DFT results

Si2H6 adsorbed on the bare a-InGaZnO4 surface (a = amorphous), not dissociated, surface concentration 0.86E14 cm-2 | r2SCAN+rVV10 (remark: one small patch, and a learned potential made the glass; at best metastable, as a reacted form is lower in r2SCAN+rVV10) | d_min(H_ads-Ga_surf) 2.17 Å | maximum adsorption-induced Si–H bond length change 0.036 Å | largest-magnitude change in Si-Si bond length on adsorption (signed) 0.013 Å